Calculated properties

formula, space group, functional, theoretical energy band gap [eV]
Ni4CuGe, C2/m, r2SCAN meta-GGA, 0.0